{"formula": "beta-silicon nitride", "sg": "P63/m, no. 176", "case": "gold substitutional on silicon (Au_Si), charge +1, spin 1, about C1 symmetry, nucleus: N with 2 Si at 1.76 to 1.77 Å and 1 Au at 1.94 Å, with the most spin", "xc": "DD-PBE0 on HSE06 geometries", "isotropic ¹⁴N hfcc [MHz]": 20.8, "nitrogen-14 anisotropic hyperfine parameter (A∥ − a)/2 [MHz]": 13.4, "N↑ − N↓ in the atom's Voronoi cell [electrons]": 0.564}